{"formula": "GaNaSiO4", "sg": "P63, #173", "xc": "r2SCAN", "magnetic moment per atom [μ_B/atom]": 0.00}
{"formula": "Nb4SiC3", "sg": "P63/mmc, #194", "xc": "r2SCAN", "ΔE_f [eV/atom]": -0.61}
{"formula": "TaAlBa2O6", "sg": "P-3m1, #164", "xc": "HSE06", "V/N [Å^3/atom]": 13.1}
{"formula": "Hf5In2B8", "sg": "R-3m", "xc": "r2SCAN", "particle elongation (Gibbs–Wulff construction)": 1, "flatness of the minimum-surface-energy crystal shape": 5.13, "largest {hkl} Wulff area fraction [%]": 73, "average surface energy of the equilibrium crystal shape [J m-2]": 1.03, "ΔE_f (5 nm particle) [eV/atom]": -0.724, "ECS sphericity": 0.61}